With DFT-PBEsol, we obtain for the point defect C_N (site 2 of 2) in Hf₂TiN₃ (C2/m) (1 out of 15) a unit-cell parameter a of 5.421 Å, a unit-cell parameter b of 9.386 Å, a length of lattice vector c of 3.135 Å, a ⟨d⟩ from the doped site to its 6 NNs of 2.184 Å and a ΔV_atom/V_atom of 0.506 %.

With DFT-PBEsol, we obtain for ZrHf₃N₄ (C2/m) a ρ_calc of 12.38 g/cm3, a mean NN distance of 2.238 Å, a unit-cell parameter a of 10.58 Å, a unit-cell parameter b of 3.182 Å, a length of lattice vector c of 5.524 Å and a conventional unit cell angle β of 100.1 °.

With DFT-PBEsol, we obtain for the (11-20) surface of SnCSi6 (R3m) (11.3 Å film) a work function Φ of 4.28 eV.

With DFT-PBEsol, we obtain for the point defect Ti_V in K₂MnV₂O₇ (P-42₁m) (1 out of 4) a ΔE_sub of -0.82 eV.

With HSE06@PBE, we obtain for a sheet of rhombohedral Bi2Se3 (R-3m) (3 layers) an EA of 4.96 eV.

With PBE+D3(BJ), we obtain for the neutral point defect Hᵢ in Sn₃GeS₂Se₆ (P-3m1) (36-atom simulation cell) a largest displacement magnitude among host-lattice atoms of 0.223 Å.

Measurements on La2Ti2O7 (P21) find an optical gap of 4.0 eV. With r2SCAN0, we obtain for lanthanum dititanate (La₂Ti₂O₇) (Cmc2₁) a calculated largest Eg near the Fermi energy of 5.471 eV and a calculated HOMO-LUMO gap of 5.471 eV.

Calculations on W₂HfTiO₈ (Pmmm) with DFT-PBEsol yield a formation enthalpy of -2.54 eV/atom.